| Formula | Space group | Case | Method | Computed widest band gap in the vicinity of the Fermi level [eV] | Computed HOMO-LUMO gap [eV] | experimental value |
|---|---|---|---|---|---|---|
| CuGaSnSe4 | I-4 | - | PBEsol | 0.321 | 0.321 | CuGaSnSe4 (tetragonal): band gap 1.42 eV |
| Ge3Si | Cmcm | Pb substituting for Ge (next to 4 Ge), 1 in 24 | r2SCAN+rVV10 | 0.335 | 0.335 | - |